Compound; Space group; Theory; Remark; ΔEf [eV/atom]
D022 Pd3Nb; I4/mmm; PBEsol; doubtful: it includes the strain energy of another functional's geometry; -0.44
PdTiSi2; Pmc21; PET-OMat-S (machine-learned potential); -; -0.49
InGaN2; P3m1; MACE-MPA-0 (machine-learned potential); -; -0.19
SnTiZrSe6; Cm; SevenNet-0 (machine-learned potential); doubtful: it includes the strain energy of another functional's geometry; -0.92